wurtzite GaN (space group P63mc), Sc on Ga's site next to a vacancy of Ga, charge -1, spin 1, about Cs symmetry, nucleus: Ga with 4 N at 1.92 to 1.94 Å, 1.93 Å from the atom with the most spin, mean of 2 alike by r2SCAN on HSE06 geometries → ⁶⁹Ga quadrupole coupling constant 8.76 MHz, Voronoi atomic spin population ρ -0.004 electrons
β-Ga2O3 (space group C2/m), Mg on Ga's site next to S on O's site, charge 0, spin 1/2, on the O site with 3 Ga at a mean 1.91 Å and the Ga site with 6 O at a mean 2.00 Å, about C1 symmetry, nucleus: Ga with 6 O at 1.92 to 2.07 Å, 3.19 Å from the atom with the most spin by r2SCAN on HSE06 geometries (remark: this charge is never the stable one) → ⁶⁹Ga quadrupole coupling constant 9.61 MHz, Voronoi atomic spin population ρ -0.003 electrons